First-principles data

Al5As7Ga3Sb (Cm), neutral missing Al atom (site 2 of 5), supercell size: 32 atoms, reference: pure elements by PET-OMat-S+D3(BJ) (machine-learned potential) → energy of formation 2.90 eV
Al2AsIn2Sb3 (Pm), neutral antisite As on the Al sublattice (next to 1 As and 3 Sb), supercell size: 32 atoms, reference: pure elements by HSE06 hybrid DFT (remark: doubtful: it includes the strain energy of another functional's geometry) → energy of formation 1.84 eV
AuCo2Hf5 (I4/mcm), neutral antisite Hf on the Co sublattice, supercell size: 32 atoms, reference: pure elements by SevenNet-l3i5 (machine-learned potential) → energy of formation 2.23 eV
Al3Mo2Zn9 (P-3m1), neutral antisite Al on the Zn sublattice (next to 2 Al, 2 Mo and 6 Zn), supercell size: 42 atoms, reference: pure elements by MACE-MPA-0 (machine-learned potential) → energy of formation -0.22 eV
antiperovskite CFe3Zn, neutral missing Zn atom, supercell size: 35 atoms, reference: pure elements by OFR2 (remark: doubtful: it includes the strain energy of another functional's geometry) → energy of formation 2.37 eV
Mg4PtCu (I422), neutral Pt-on-Cu antisite, 48-atom cell, from the pure elements by PET-OMAD-S (machine-learned potential) → energy of formation -1.47 eV
La2Ag3CuAl4 (P-4m2), neutral Cu-on-Ag antisite (4-fold site), 40-atom cell, from the pure elements by PET-MAD-S 1.6 (machine-learned potential) → energy of formation -0.16 eV
Sc3Ir2Co (P-3m1), neutral Ir vacancy (site 2 of 3), 36-atom cell, from the pure elements by SevenNet-0 (machine-learned potential) → energy of formation 2.06 eV
ordered CdS0.6Te0.4 (Cm), neutral missing S atom (site 2 of 3), supercell size: 30 atoms, reference: pure elements by r2SCAN meta-GGA → energy of formation 3.03 eV
AuSnSb2 (I-42d), neutral Sb vacancy, 32-atom cell, from the pure elements by DFT-LDA (remark: doubtful: it includes the strain energy of another functional's geometry) → energy of formation 1.70 eV
AsBa2 (Pnma), neutral missing Ba atom (9-fold site), 24-atom host supercell, As-rich regime by r2SCAN meta-GGA → energy of formation -1.05 eV
Cd3PbSeTe3 (Pmm2), neutral missing Pb atom, supercell size: 32 atoms, reference: pure elements by rev-vdW-DF2 (remark: doubtful: it includes the strain energy of another functional's geometry) → energy of formation 1.17 eV